Calculated properties

Task: estimate the TASK result for Mg5MnS6 (space group C2/m) (remark: doubtful).
Answer: m_e* 0.70 m₀

Q: What does TM give for FeHfSb (space group P63mc)?
A: The atomic volume is 17.4 Å3/atom.

Q: What does mTASK give for AlPdTcTi (space group F-43m)?
A: The calculated electronic band gap is 0.00 eV.

Task: estimate the PET-OMAD-S (machine-learned potential) result for Ga3PdCa3Ge2 (space group P-62m).
Answer: bulk modulus K 65 GPa

Task: estimate the DFT (PBEsol) result for AgCa (space group Pm-3m).
Answer: bulk modulus K 42 GPa

Task: estimate the HSE06 hybrid DFT result for MoTa3O8 (space group I4/mmm) (remark: doubtful).
Answer: calculated electronic band gap 0.66 eV

Q: What does HSE06 hybrid DFT give for Cu3AgRu2 (space group Amm2)?
A: The calculated electronic band gap is 0.00 eV.

Q: What does r2SCAN meta-GGA give for InCoSr (space group Pnma) (on the lattice of SrIrIn)?
A: The θ_D from elastic constants is 188.3 K.

Q: What does HISS+SOC give for NiZrSi3 (space group Cmmm) (at 3 GPa)?
A: The calculated electronic band gap is 0.00 eV.

Q: What does HSE06 hybrid DFT give for Sn2NbS3Se3 (space group R3) (at 2 GPa) (remark: doubtful: the average over energy may be far from the value at the Fermi level itself, and can even change the other way)?
A: The DOS near E_F (about ±0.2 eV) is 0.175 states/eV per atom.

Q: What does DFT-LDA give for SeO3 (space group Cmcm) (at 2 GPa) (remark: doubtful: it relaxed to a cell whose proportions differ from the given one's by over 8%)?
A: The directionally averaged hole effective mass (harmonic mean) is 1.743 m₀.

Q: What does HSE06 hybrid DFT give for Ni4Pt4RuFe (space group P4mm)?
A: The enthalpy of formation is -0.23 eV atom⁻¹.